First-principles data

Zn$_{3}$FeAlO$_{6}$ in R3m; r2SCAN+U; density 5.16 g/cc; decomposition energy ΔE$_{d}$ (compound minus competing phases) 130 meV atom⁻¹
PbHfF6 in R-3m; r²SCAN; density 7.23 g/cc; decomposition energy ΔE$_{d}$ (compound minus competing phases) 82 meV atom⁻¹; cohesive energy per atom 5.27 eV atom⁻¹
Na$_{2}$ZnSi in Cmcm; r²SCAN; density 2.56 g/cc; decomposition energy ΔE$_{d}$ (compound minus competing phases) -37 meV atom⁻¹; cohesive energy per atom 2.17 eV atom⁻¹; DOS at the Fermi level 0.056 per eV per atom
MnPtRh2Se6 in R-3; r2SCAN+rVV10; density 7.67 g/cc; decomposition energy ΔE$_{d}$ (compound minus competing phases) 34 meV atom⁻¹; cohesive energy per atom 4.29 eV atom⁻¹